Computed values

Langmuir–Hinshelwood step Al(CH3)2* + MoF5* → Al(CH3)2F* + MoF4* on Mo(110) | harmonic transition-state theory on RPBE//rev-vdW-DF2 (remark: only an estimate, as no saddle converged) | log10 of the forward rate coefficient in s⁻¹ per surface site at 200 °C, for unit coverages of the reactants 9.8 | log10 of the forward rate coefficient in s⁻¹ per surface site at 300 °C, for unit coverages of the reactants 10.3 | log10 of the forward rate coefficient in s⁻¹ per surface site at 400 °C, for unit coverages of the reactants 10.6
gas-phase reaction Al(iBu)Cl2 → AlHCl2 + Me2C=CH2 | ωB97M(2)//PBE0-D3(BJ) (remark: not checked against measurements) | reaction enthalpy at 298 K 114.5 kJ mol⁻¹
a-HfO2 with an OH site density of 6.7 sites/nm², reaction C6H11O* + H2 → C6H12O + H* at a full inhibitor layer of 3-hexyne (bound by hexyne + H* → C6H11*; 2.5 per nm²), 1.19 nm² surface unit cell | rev-vdW-DF2//r²SCAN+rVV10 (remark: r2SCAN+rVV10 missed its lab check on layers' densities and losses; a lower path may exist; one patch of a glass that a learned potential made; the reference surface relaxed to a lower form) | ETS relative to the separated reactants 1.42 eV
clean Si0.75Ge0.25(001)-2×1, strained to the lattice of Si (−1.0%), reaction PH3(g) → PH2* + H* (dissociative adsorption) at the two atoms of one dimer (bare Ge and bare Ge), 2.36 nm² cell | r²SCAN+rVV10 (remark: not checked against measurements; one random arrangement of the alloy) | reaction energy relative to the separated reactants -1.61 eV
SiO2 (amorphous, 4.1 surface OH per nm²), C atom (in a molecule with no bond to the surface; bonded to H, 2 C and Co; one of 5 alike) of intact adsorbed CoCp(CO)2, at a coverage of 0.69/nm² | HSE06 ΔSCF on r²SCAN+rVV10 geometries (remark: not checked against measurements; one small patch, and a learned potential made the glass; the surface is metastable, as it has a lower form) | core-level C 1s binding-energy shift (relative to C bonded to H, 2 C and Co in gaseous CoCp(CO)2) -0.54 eV
added Ru atom in a-HfSiO4, charge state 0, ground-state site in each structural model, averaged over models | DFT-r2SCAN (remark: a learned potential made the glass) | Ru Bader charge 0.29 e | total spin moment of the cell 1.3 Bohr magnetons
surface reaction CoH(PF3)4_ads → Co(PF3)4_ads + H_ads on CoSi(100), Co/Si termination | harmonic transition-state theory on RPBE//rev-vdW-DF2 (remark: no saddle was found on the path; the reactant is unbound in this method, so this means little) | log₁₀ of the forward rate constant kf (s⁻¹) at 200 °C 10.2 | log₁₀ of the forward rate constant kf (s⁻¹) at 300 °C 10.8 | log₁₀ of the forward rate constant kf (s⁻¹) at 400 °C 11.3
unsupported 6-cation-layer ZrO2 (100) slab cleaved from the antipolar Pbca phase, planes indexed using lattice constants 10.1, 5.3, 5.1 Å, after adsorption of 3 H2O on each face of the 27 Å² cell | one-shot HSE06 on r²SCAN+rVV10 orbitals and geometries (remark: not checked against measurements; some molecules are loosely bound and turn easily; sensitive to the arrangement of H) | ionization potential change ΔI compared with the bare slab (bulk valence band top to vacuum level, both faces averaged) -1.28 eV
reaction Ir(Me-amd)(CO)2* + H* → Ir(CO)2* + HMe-amd* on Ir(111), HMe-amd: N,N'-dimethylacetamidine, Me-amd: N,N'-dimethylacetamidinate | harmonic transition-state theory on r²SCAN+rVV10//rev-vdW-DF2 (remark: the same calculation in rev-vdW-DF2 missed its lab check on barriers; DFT didn't follow the whole path) | log10 of the forward rate coefficient in s⁻¹ per surface site at 200 °C, for unit coverages of the reactants -2.1 | log10 of the forward rate coefficient in s⁻¹ per surface site at 300 °C, for unit coverages of the reactants -0.1 | log10 of the forward rate coefficient in s⁻¹ per surface site at 400 °C, for unit coverages of the reactants 1.3 | log10(k_rev/s⁻¹) at 300 °C, per site at unit coverages 3.5
aqueous conversion of [Pb(HO2)(H2O)5]⁺ (pentagonal pyramidal, singlet, ligand bound by 1 O, protonated at O) to [Pb(HO2)(H2O)4]⁺ (square pyramidal, singlet, ligand bound by 1 O, protonated at O), balanced by liquid water; ligand, in any protonation state: peroxide | ωB97M-V/SMD//B3LYP-D4 with 12 explicit outer waters and a learned potential's vibrations (remark: not checked against measurements; unsure by about 10 kJ/mol) | standard Gibbs energy change at 25 °C 1.0 kJ mol⁻¹
reaction 4 CuAl2(s) + AlH3(N(CH3)3)(g) → Al4C3(s) + 4 CuAl(s) + AlN(s) + 6 H2(g) | optB88-vdW//rev-vdW-DF2 (remark: this method missed its lab check, putting depositions too far uphill) | reaction energy from total electronic energies -3.58 eV | ΔG at 200 °C with each gas at 1 bar -6.97 eV | ΔG at 300 °C with each gas at 1 bar -7.46 eV | ΔG at 400 °C with each gas at 1 bar -7.96 eV
gaseous ZnMe(SH), name: methyl(sulfanyl)zinc | ωB97M-V without VV10//ωB97X-D3(BJ) | μ_tot 1.77 D
gaseous CuCl(NCMe), NCMe: acetonitrile | PBE0-D3(BJ) | molecular dipole 10.96 D | HOMO eigenvalue -6.71 eV | calculated H-L gap 5.76 eV | E_ZPE 127.1 kJ mol⁻¹ | S°(298 K) 334 J/(mol K) | harmonic frequency of the strongest IR band 1456 cm^-1
surface reaction MoO(OH)* + H* → MoO* + H2O* on the Si-terminated (112) surface of tetragonal MoSi2 | optB88-vdW//rev-vdW-DF2 (remark: this method puts whole depositions too far uphill) | reaction energy for separately adsorbed reactants and products 1.23 eV
4H hexagonal LaErO3, stress-free, space group P1 | r²SCAN+rVV10 (remark: not checked against measurements; the 4H hexagonal cell is probably only metastable; the 4H hexagonal cell is partly reconstructed; the 4H hexagonal cell's phonons weren't tested) | average bond length at the La sites 2.442 Å | ECN of La 6 | average bond length at the Er sites 2.239 Å | ECN of Er 5.6
the aqueous conversion of [Cu(HS)(H2O)] (linear, singlet) to [Cu(HS)(H2O)2] (T-shaped, singlet), balanced by liquid water; ligand, in any protonation state: sulfide | LC-ωPBE-D3(BJ)/SMD//B3LYP-D4 with no outer waters (remark: not checked against measurements) | standard Gibbs energy change at 25 °C 8.3 kJ mol⁻¹
CdF2(111), reaction Cd* + F* + CH3COOH(g) → Cd(CH3COO)* + HF(g) at a top Cd atom (originally bonded to 7 F), 1.50 nm² cell | HSE06-D3(BJ)//r²SCAN+rVV10 (remark: not checked against measurements) | ligand uptake energy (negative = exothermic) -0.35 eV
gaseous CoH(CO), name: carbonylhydridocobalt | ωB97M-V without VV10//ωB97X-D3(BJ) (remark: not checked against measurements) | mean static electronic polarizability ⟨α⟩ 6.92 Å³
product complex for the gas-phase ligand-exchange reaction WOF4 + Zn(C2H5)2 → WO(C2H5)F3 + Zn(C2H5)F, singlet spin state | PBE0-D3(BJ)//ωB97X-D3(BJ) (remark: not checked against measurements) | 298 K enthalpy referenced to the isolated reactants -82.5 kJ mol⁻¹
the gas-phase reaction In(tBu)Cl2 → InHCl2 + Me2C=CH2 | CCSD(T)//PBE0-D3(BJ) (remark: not checked against measurements) | single-step enthalpy barrier at 298 K 212.9 kJ mol⁻¹
the aqueous equilibrium [Mo(H2O)6]³⁺ + H2PO4⁻ ⇌ [Mo(H2PO4)(H2O)5]²⁺ + H2O, ligand, in any protonation state: phosphate | ωB97M-V/SMD//B3LYP-D4 with 12 explicit outer waters (remark: this method missed its lab check; the method's mean absolute error on like measurements is 1.8 log units) | log10 of the complex formation constant at 25 °C 3.7 | standard molar Gibbs energy of reaction at 25 °C -21.3 kJ mol⁻¹
atomic Cl adlayer on the Sc/Si-terminated ScSi(010) surface (c < a < b), 1.16 nm² surface supercell | r²SCAN+rVV10//rev-vdW-DF2 (remark: not checked against measurements; the surface itself rearranges; the program warned about an electronic state) | mean reaction energy per adsorbate for forming the adlayer from Cl2(g), at 8.6 nm⁻² -2.97 eV | mean reaction energy per adsorbate for forming the adlayer from Cl2(g), at 10.3 nm⁻² -2.74 eV
(0001) surface of β-Si3N4 bearing 6.0 OH and 6.0 NH per nm², recoil ejection of NH from the surface, recoil group: whole NH, direction: outward normal, N-Si bonds to surface: 2, depth of group's N below highest atom: 1.35 Å, cell: 1.50 nm², temperature: 0 K | r²SCAN+rVV10 on r²SCAN geometries (remark: not checked against measurements) | frozen-fragment dissociation energy for loss of neutral NH 7.68 eV
Ta(NMe2)5 adsorbed on Si(111), with one CH3 on each top Si atom, molecular adsorption, coverage 0.87 nm⁻² | RPBE-D3//r²SCAN+rVV10 (remark: not checked against measurements) | adsorption energy E_ads (negative = exothermic) -0.59 eV